First-principles data

| crystal | case | method | remark | result |
|---|---|---|---|---|
| Si(111) with a monolayer of H (one on each outermost Si atom) | etch step (*Si)GeH2Cl + HCl(g) → *SiH + GeH2Cl2(g) (HCl breaking the last Ge-Si back bond), 1.15 nm² slab model | r²SCAN+rVV10 | - | change in the cell's outward dipole (at the transition state, from the surface before the step) -0.29 e Å; Hirshfeld charge of the reacting Si atom (at the transition state) 0.06 e; Hirshfeld charge of the reacting Ge atom (at the transition state) 0.34 e; Hirshfeld charge of the reacting Cl atom (at the transition state) -0.28 e; Hirshfeld charge of the reacting H atom (at the transition state) -0.03 e; change in the cell's outward dipole (after the step, with any gaseous product gone, from the surface before the step) 0.18 e Å |
| TiO₂(101) (anatase, clean surface) | etch step Br2(g) → Br (on 1 O) + Br (on 1 Ti) (Br2 breaking its Br-Br bond), 1.16 nm² slab model | r²SCAN+rVV10 | - | change in the cell's outward dipole (with the products adsorbed, from the surface before the step) -0.13 e Å |
| (0001)-oriented AlN whose top aluminum layer is 75% OH-capped and 25% H₂O-capped | etch step *Al + *OH + HF(g) + HF(g) → *Al-F + HF(g) + H2O(g) (HF turning OH into H2O, with a second HF as the proton's relay), 1.00 nm² slab model | r²SCAN+rVV10 | other bonds change too; the polar slab has an unscreened field; the surface is metastable, as it has a lower form | change in the cell's outward dipole (after the step, with any gaseous product gone, from the surface before the step) -0.07 e Å |
| α-cristobalite SiO₂ cut along the (101) plane and hydroxylated to 4.9 Q³ Si–OH groups per nm² | etch step (*CH2)(*O)2SiF + HF(g) + NH3(g) → (*CH2)(*O)SiF2 + *OH + NH3(g) (HF breaking the Si-O back bond, with NH3 as the proton's relay; CH2 in place of one of the site's O neighbours), 1.63 nm² slab model | r²SCAN+rVV10 | - | change in the cell's outward dipole (after the step, with any gaseous product gone, from the surface before the step) 0.08 e Å |
| Si₂N₂O (amorphous, surface groups per nm²: 1.7 NH₂, 3.4 OH, 3.4 NH) | etch step (*NH)2(*O)Si(OH) + HF(g) → (*NH)(*O)SiF(OH) + *NH2 (HF breaking the Si-N back bond), fourfold-coordinated Si, initially 1.62/1.66 Å from its O neighbors and 1.70/1.73 Å from its N neighbors, 1.73 Å bond dissociates, 1.18 nm² simulation cell | r²SCAN+rVV10 | its edge-sharing tetrahedra may be unusually reactive; one patch of a glass that a learned potential made; one site of one small amorphous model; the surface is metastable, as it has a lower form | change in the cell's outward dipole (with the products adsorbed, from the surface before the step) 0.24 e Å |
| H/Si₀.₅Ge₀.₅(100)-(2×1) at a coverage of one H on each dimer atom | etch step (*Ge)2(*SiH)GeH + F(g) → (*Ge)2(*SiH)Ge• + HF(g) (F• taking H), 1.22 nm² slab model | r²SCAN+rVV10 | one random arrangement of the alloy | change in the cell's outward dipole (after the step, with any gaseous product gone, from the surface before the step) -0.02 e Å |
| β-Si₃N₄(0001) with surface group densities of 6.0 nm⁻² for OH and 6.0 nm⁻² for NH | etch step (*N)2(*NH)SiF + H2O(g) → (*N)2SiF(OH)···*NH2 (H2O adding across the Si-N back bond (to *NH)), 1.50 nm² slab model | r²SCAN+rVV10 | the surface is metastable, as it has a lower form | change in the cell's outward dipole (at the transition state, from the surface before the step) 0.22 e Å; change in the cell's outward dipole (with the products adsorbed, from the surface before the step) 0.11 e Å |
| H-Ge(100) surface (2×1, 1 H on each dimer atom) | etch step (*Ge)2(*GeH)GeF + HF(g) + NH3(g) → (*Ge)(*GeH)GeF2 + *GeH + NH3(g) (HF breaking the Ge-Ge back bond, with NH3 as the proton's relay), 1.28 nm² slab model | r²SCAN+rVV10 | - | change in the cell's outward dipole (after the step, with any gaseous product gone, from the surface before the step) -0.16 e Å |
| fluorinated α-Al2O3(0001), with 15.3 bridging F per nm² | etch step *AlF3 + HF(g) → *AlF3-F + H (on 1 O) (HF splitting its H-F bond), 1.37 nm² slab model | r²SCAN+rVV10 | a surface atom is also pulled from its site; the reacting atom has left the lattice | change in the cell's outward dipole (with the products adsorbed, from the surface before the step) 0.10 e Å |
| fluorinated monoclinic ZrO2(-111), with 18.0 F per nm² | etch step *ZrF5 + *O + HF(g) + HF(g) → *ZrF5-F + *O-H + HF(g) (HF splitting its H-F bond over ZrF5 and O, with a second HF as the proton's relay), 1.33 nm² slab model | r²SCAN+rVV10 | other bonds change too; the saddle covers only a later part of the step; the surface is metastable, as it has a lower form | change in the cell's outward dipole (at the transition state, from the surface before the step) -0.08 e Å |